First-principles data

N-decorated O vacancy near the interface of amorphous Al2O3 on amorphous InGaZn4O7, 0.2 Å into the amorphous InGaZn4O7 from interface 2 by HISS (remark: one site in one model; a metastable level in HSE06; the glass itself may hold the carrier; includes a wider rearrangement of the stack; the same calculation in HSE06 missed its lab check) -> Et − Ev (+3/+2), a-InGaZn4O7 2.55 eV